free-standing HfO2 slab (parent phase: tetragonal P42/nmc, orientation: (100), cation layers: 8), indexed on a 3.6 × 3.6 × 5.2 Å cell, with 3 × (O added as a peroxide) on each face per 37 Å² cell by r2SCAN on r2SCAN+rVV10 geometries (remark: not checked against measurements; it may have no barrier to the lower form; only metastable) → surface energy per unit area (mean of both faces, relative to the crystal and free O2 at 0 K) 2.31 J m⁻², total energy referenced to the bulk monoclinic (P21/c) crystal and isolated O2 molecules at T = 0 K 809.7 meV per cation, absolute value of the vacuum-level discontinuity across the film 0.40 eV
free-standing (100) slab of antipolar orthorhombic (Pbca) ZrO2 with 6 cation layers, indexed on a 10.1 × 5.3 × 5.1 Å cell, with 2 H2O taken up on each face per 27 Å² cell by r2SCAN+rVV10 (remark: this method missed its lab check) → surface energy per unit area (mean of both faces, relative to the crystal and free H2O at 0 K) -0.09 J m⁻², binding energy per adsorbed H2O relative to the pristine film (negative for favorable binding) -1.844 eV
a free-standing (111) film of 5 cation layers cut from polar orthorhombic (Pca21) Hf0.5Zr0.5O2, polar axis c, Hf and Zr in alternate planes, at +1.5% biaxial strain, with 1 × (OH⁻ added on the positive face and H⁺ added on the negative face) per 47 Å² cell by r2SCAN+rVV10 (remark: not checked against measurements) → surface energy per unit area (mean of both faces, relative to the equally strained crystal and free H2O at 0 K) 1.31 J m⁻², energy relative to the bulk monoclinic (P21/c) phase without strain and free H2O at 0 K 437.5 meV per cation, total energy of the uncleaved crystal at matching strain relative to that of undeformed monoclinic bulk (space group P21/c) 55.6 meV per cation, adsorption energy ΔE_ads of H2O on the bare slab, normalized per pair of surface charges added (negative if stabilizing) -2.195 eV